Calculated properties

Compound, Symmetry, Case, Theory, Result
Cu2HgPbS3Se, Cm, -, DFT-LDA, "near-Fermi-level density of states (DOS, window half-width ≈ 0.4 eV) 0.387 states/eV per atom"
Ge5Si, No. 12, "(001) slab, 10.2 Å film with H-terminated surfaces", GGA-PBEsol, electron affinity (EA) 3.55 eV